DFT results

| formula | symmetry | theory | remark | formation energy [eV per atom] |
|---|---|---|---|---|
| Zr$_2$NbC$_3$ | Immm | DFT (PBE) | - | -0.84 |
| Co$_4$Cu$_3$Al$_7$ | P3m1 | MACE-MPA-0 (machine-learned potential) | - | -0.10 |
| InGaScAlSe$_6$ | R3 | DFT (PBE) | doubtful: it includes the strain energy of another functional's geometry | -0.80 |
| In$_2$SeS | P-6m2 | PET-OMAD-S+D3(BJ) (machine-learned potential) | - | -0.50 |
| Ge$_7$Sn | P3m1 | PET-MAD-S 1.6 (machine-learned potential) | - | 0.04 |
| SnMoSe$_4$ | P-6m2 | RPBE | doubtful: it includes the strain energy of another functional's geometry | -0.17 |
| Ta4C | Pm-3m | MACE-MPA-0 (machine-learned potential) | - | -0.15 |
| GeSSe | P3m1 | PBE+D3(BJ) | - | -0.23 |
| TaWSe$_8$ | P422 | PET-OMat-S (machine-learned potential) | - | -0.34 |
| YGaTe$_2$H$_2$ | Pmm2 | DFT (PBEsol) | - | -0.41 |
| CoHg$_5$O$_6$ | P3m1 | DFT (PBE) | - | -0.38 |
| ScBiO$_3$ | R3c | DFT (PBEsol) | - | -2.43 |